Simulation summary

A 2D sheet of RhMnSe4 in P2/m, #10 (2-layer stack) was studied in MS0, where its WF equals 5.59 eV.
The (10-10) surface of Ca3Pt2In3 in P-62m, #189 (film thickness 6.4 Å) was studied in optB88-vdW, where its WF equals 3.18 eV.
Within r²SCAN+D4, the (010) surface of AuCu4 in Immm, #71 (film thickness 3.5 Å) (remark: doubtful) is found to have a WF of 4.52 eV.
Within PBEsol, the (001) surface of TiGa in I41/amd, #141 (film thickness 14.4 Å) is found to have a WF of 3.74 eV.
The (11-20) surface of LaPdCuGa in R3m, #160 (film thickness 6.5 Å) was studied in r2SCAN, where its WF equals 3.52 eV.
Within HSE06, a (100) slab of Co3Pt4Ni2 (thickness t ≈ 8 Å (ordered-cell indices), Cu substitution at the outermost Pt sites) is found to have a WF of 4.19 eV.
Within PBEsol, the (100) surface of BaZn2Si2 in I4/mmm (8.9 Å film) is found to have a WF of 3.24 eV.
Se(S) (next to 2 Nb and 1 W) in a sheet of NbWSnS6 (on 1 of 30 sublattice sites) was studied in HSE06, where its WF equals 5.94 eV.
The (101) surface of Nb5WMo4 in P4/mmm, #123 (film thickness 12.5 Å) was studied in HSE06, where its WF equals 3.56 eV.
Within r2SCAN, the (001) surface of perovskite CaCrO3 (film thickness 7.8 Å) (remark: not the ground state) is found to have a WF of 5.21 eV.
The (010) surface of TiCoAs in Pnma, #62 (film thickness 7.3 Å) was studied in PBEsol, where its WF equals 4.38 eV.
Within r2SCAN, the (10-10) surface of Y3NiIn2Ga3 in P-62m, #189 (film thickness 6.1 Å) is found to have a WF of 3.55 eV.
Within PBEsol, the (001) surface of Ag4Cu3 in C2/m (15.1 Å film) is found to have a WF of 4.34 eV.
Within HSE06, the (100) surface of BaZn2Al5 in Immm, #71 (film thickness 10.6 Å) is found to have a WF of 3.62 eV.
Within r²SCAN+D3(BJ), the (10-10) surface of SrCaGe in P-62m (13.9 Å film) (remark: doubtful) is found to have a WF of 2.22 eV.
Within HSE06, v(Al)⁰ (site 3 of 3) in a sheet of GaAl3N3Sb (supercell of 32 atoms) (remark: doubtful) is found to have a WF of 4.58 eV.
The (001) surface of Ti3Zn2N in P4132, #213 (film thickness 6.8 Å) was studied in LDA, where its WF equals 3.79 eV.
The (110) surface of Mg2Hf2Ti in I4/mmm (8.5 Å film) was studied in r²SCAN+SOC, where its WF equals 3.77 eV.
Within PBEsol, the (10-11) surface of Nb6Ru7 in R-3m, #166 (film thickness 13.1 Å) is found to have a WF of 4.18 eV.
The (11-20) surface of TiCu2Al4 in R3m (5.6 Å film) was studied in rev-vdW-DF2, where its WF equals 4.05 eV.
Within SOGGA, the (11-20) surface of LaRu in P63/mmc, #194 (film thickness 9.7 Å) is found to have a WF of 2.78 eV.
Within optB88-vdW, the (11-20) surface of TaMo3C2N2 in P-6m2, #187 (film thickness 7.2 Å) is found to have a WF of 4.32 eV.
Within r2SCAN, the (110) surface of FeCo3Ga2 in P4/mmm, #123 (film thickness 8.0 Å) is found to have a WF of 4.74 eV.
The (10-10) surface of Hf4CN3 in P-3m1, #164 (film thickness 13.6 Å) was studied in r2SCAN, where its WF equals 3.57 eV.